First-principles data

Ca6ZrO8 (Fm-3m) by r2SCAN -> elastic stiffness C11 204 GPa, elastic stiffness C12 60.5 GPa, elastic stiffness C44 74.6 GPa
ThPaO4 (R-3m) by HSE06 -> max abs(m) in Pa atomic spheres 0.80 μB
Ca5AgGa4 (P4/mmm) by r2SCAN -> E_form -0.4 eV atom⁻¹
Y4GaGeTe2 (P2/m) by r2SCAN+rVV10 -> resistivity × MFP, worst axis 61.2 ×10⁻¹⁶ Ω m²
Rb2ThBr2Cl4 (I4/mmm) by r2SCAN+rVV10 -> ΔE(VB1–VB2) 0.00 eV
EuHAt (P4/nmm) by r2SCAN+rVV10 -> dNN(Eu–H) 2.44 Å, dNN(Eu–At) 3.42 Å
SrRh2Al5 (Immm) by r2SCAN -> ⟨V_Bader⟩(Sr) 19.1 Å3, ⟨V_Bader⟩(Rh) 36.2 Å3, ⟨V_Bader⟩(Al) 11.5 Å3
La2AuGa10 (I4/mmm) by r2SCAN -> average Bader charge of La 1.50 e, average Bader charge of Au -1.14 e, average Bader charge of Ga -0.19 e
V5Fe4Co (P4/mmm) by r2SCAN -> average Bader charge of V 0.84 e, average Bader charge of Fe -0.82 e, average Bader charge of Co -0.92 e
BeCN2 (I-42d) by r2SCAN -> energy above the convex hull 61 meV/atom, crystal binding energy relative to isolated atoms 5.78 eV atom⁻¹, mass per unit volume 2.16 g/cm3
La4Bi2AsS (Imma) by r2SCAN+rVV10 -> mean energy of the filled sulfur 3p states measured from the Fermi level -4.34 eV
TaCoGe (F-43m) by r2SCAN -> ΔE(VB1–VB2) 0.00 eV